DFT results

[r2SCAN meta-GGA] 1T-SiTe2 (P-3m1): root-mean-square Fermi velocity = 5.15 10⁵ m/s, plasma frequency along a = 4.12 eV, plasma frequency along b = 4.12 eV, plasma frequency along c = 2.23 eV
[rev-vdW-DF2] Ba2ZnN2 (I4/mmm): density = 5.49 g/cm³, energy above competing phases = -40 meV/atom
[r2SCAN meta-GGA] layered LiNbO2(0001) slab: ionization energy = 1.30 eV
[r2SCAN meta-GGA] monoclinic cesium zinc fluoride Cs2Zn3F8 (C2/m): shear modulus = 12 GPa, Young's modulus = 34 GPa
[r2SCAN meta-GGA] tetragonal lanthanum iridium arsenide LaIrAs (I4_1md): magnetic moment = 0.00 μB per atom
[r²SCAN+rVV10] monoclinic neodymium gallium telluride Nd4GaTe3 (P2/c) (remark: 4f moments left out): magnetic moment = 0.00 μB per atom
[r2SCAN meta-GGA] ZrWMo (Imma): magnetic moment = 0.00 μB per atom
[r2SCAN meta-GGA] Ca2AsTe (C2/m): density = 3.87 g/cm³, cohesive energy = 3.76 eV/atom
[AMSET without the carriers' screening of phonons (r²SCAN's bands fitted to HSE06's, with spin-orbit coupling)] triclinic As2OS2 (P-1): mobility of electrons at 600 K by AMSET = 8 cm²/(V s), peak power factor with electrons at 600 K by AMSET = 5.8 μW/(cm K²), Seebeck coefficient with 10¹⁹ electrons per cm³ at 600 K by AMSET = -415 μV/K, peak figure of merit with electrons at 600 K for an assumed lattice = 0.29, mobility of electrons at 600 K by AMSET along the second-best axis = 2 cm²/(V s), rate at which polar phonons scatter electrons in the pure crystal at 600 K = 332.7 per ps
[r²SCAN+rVV10] tetragonal gallium tin telluride Ga2SnTe(112) slab (I-42d): surface energy = 0.70 J/m²
[r2SCAN meta-GGA] orthorhombic magnesium zinc beryllium oxide MgZn2BeO4(210) slab (Pmn2_1): surface energy = 1.23 J/m²
[r²SCAN+U] orthorhombic Ni2CrO2(BO3) (Pbam): magnetic moment = 0.00 μB per atom
[r2SCAN meta-GGA] monoclinic Mn-Pd-Au compound Mn2Pd5Au5 (C2/m): theoretical band gap = 0.00 eV
[r2SCAN meta-GGA] cubic scandium titanium oxide Sc2Ti2O7 (Fd-3m): volume = 10.7 Å³ per atom
[r2SCAN meta-GGA] monoclinic indium aluminum telluride InAlTe3(11-1) slab (Cc): surface energy = 0.41 J/m²
[DD-r²SCANH with spin-orbit coupling] rhombohedral cadmium indium sulfide Cd3In2S6 (R3): excess of the least direct gap over the band gap by DD-r2SCANH = 0.01 eV